Q: What does a learned potential, at 300 K with vibrations, on a structure that the potential relaxed and DFT didn't give for tetragonal LaNiAsN (P4/nmm)?
A: The vibrationally corrected equilibrium volume at 300 K (machine learning interatomic potential) is 15.89 Å³/atom.